First-principles data

When tetragonal Al2Ga2Ba (space group I4/mmm, no. 139) is calculated with r²SCAN, the mean Bader basin volume V_Bader of Ba is 26.0 Å^3, the mean Bader basin volume V_Bader of Ga is 27.4 Å^3 and the mean Bader basin volume V_Bader of Al is 15.7 Å^3.